According to PBEsol, the (010) surface of Sn2Sb2SeTe4 [Cm] (12.2 Å film) has an ionization energy of 4.41 eV.
At the LDA level, a neutral missing As atom (site 1 of 2) in ordered AlAs0.5Sb0.25P0.25 [R3m] (vs. pure elements, 32 atoms/cell) shows a formation energy of 3.69 eV.
At the PET-OMat-S (machine-learned potential) level, Li4CaMgSi2 [R3m] shows a ΔEf of -0.24 eV atom⁻¹.
At the PET-OMAD-S (machine-learned potential) level, a neutral Si-on-Ti antisite in HfTiSi4 [F222] (36-atom cell, from the pure elements) shows a formation energy of 3.62 eV.
At the PBEsol level, a (001)-oriented rock-salt RbF surface [Fm-3m] (11.5 Å slab) shows an ionization energy of 5.73 eV.
According to r2SCAN, neutral interstitial F in cubic KZnF3 (supercell of 35 atoms) has a maximum atomic displacement in the host lattice of 1.119 Å.
At the PBEsol level, a (010)-oriented ordered Hf0.5Ti0.5O2 surface [Pc] (14.8 Å slab) shows an ionization energy of 7.34 eV.
At the PBEsol level, Hf substituting for Ta in TiTaCo6 [P4/mmm] (1 in 4) shows a density of states within about 0.4 eV of the Fermi energy of 1.184 states/eV per atom.
In experiments on InSe (hexagonal), the hole mass is 0.5 m_e (in the basal plane). According to r2SCAN+D3(BJ), monoclinic InSe has a hole effective mass (harmonic mean over directions) of 0.317 mₑ.
At the PET-OMat-S (machine-learned potential) level, a neutral missing Na atom (11-fold site) in Na6S5O [P31m] (vs. pure elements, 36 atoms/cell) shows a formation energy of 1.84 eV.
According to r2SCAN, a (110)-oriented ordered Hf0.5Zr0.5C surface [P4/mmm] (9.4 Å slab) has an E_vac − EF of 3.98 eV.
At the r2SCAN level, the (10-10) surface of WTeO6 [R-3] (7.3 Å film) shows an electron affinity of 6.81 eV.
According to r2SCAN, a (010)-oriented W3SiGe5 surface [Fmm2] (14.1 Å slab) has an E_vac − EF of 4.37 eV.
At the LDA level, O-site N in ZrOS [P213] (1 out of 8) (remark: doubtful) shows a total spin magnetic moment of the cell of 0.402 Bohr magnetons and a highest spin magnetic moment among all atomic sites of 0.051 Bohr magnetons.
At the PBEsol level, a (11-20)-oriented B2NP surface [R3m] (5.8 Å slab) shows an ionization energy of 5.36 eV.
At the LDA level, a sheet of InGaSe2 [P-3m1] (1 layer) shows a calculated band gap Eg of 1.45 eV.
At the PBEsol level, O-site N (site 2 of 2) in SrTiO3 [P4/mmm] (16.7% N-doped, under +1% (001) epitaxial strain) shows a length of lattice vector a of 3.935 Å, a length of lattice vector c of 3.930 Å, a mean dopant-site bond length (CN = 2) of 1.975 Å and a relative change in volume per atom of 1.595 %.
At the PET-OMat-S (machine-learned potential) level, Ga2AlP3 [P3m1] shows a volume per atom of 20.9 Å³/atom.
According to PBEsol, ordered In0.6Al0.2Ga0.2As [Cm] has an average nearest-neighbor distance around Ga (CN = 4) of 2.473 Å and an average nearest-neighbor distance around Al (CN = 4) of 2.471 Å.
When NaF (Fm-3m) is measured, the shear modulus is 31 GPa (polycrystal, 298 K), the Young's modulus is 79.01 GPa (single crystal), the C11 is 97 GPa (NaCl type, single crystal, 300 K), the C12 is 24.4 GPa (single crystal, 298 K), the C44 is 28.1 GPa (295 K) and the Poisson's ratio is 0.233 (298 K, adiabatic, Hill average of single-crystal elastic constants, ultrasonic). At the PET-MAD-S 1.6 (machine-learned potential) level, rock-salt NaF shows a shear modulus (VRH average) of 34.12 GPa, a polycrystalline Young's modulus (Hill) of 84.43 GPa, an elastic tensor component C11 of 118.9 GPa, an elastic tensor component C12 of 20.84 GPa, an elastic tensor component C44 of 26.68 GPa and a Poisson's ratio (Voigt–Reuss–Hill average) of 0.237.
At the r2SCAN level, Ni substituting for Rh (4-fold site) in MgRh6As4 [P-6m2] (1 in 18) shows a substitutional energy of 0.50 eV.
At the PBEsol level, MgSnAs2 [R3m] (remark: doubtful) shows a density of states within about 0.4 eV of the Fermi energy of 0.125 states/eV per atom.
According to PBEsol, ordered Al0.6In0.2Ga0.2As [Pm] has a ΔEf of -0.35 eV atom⁻¹.
At the r2SCAN level, a thin (111)-oriented layer of Zr (approximately 10 Å thick, with Ti on the outermost Zr sites) shows a net spin moment of 0.64 μB per atom.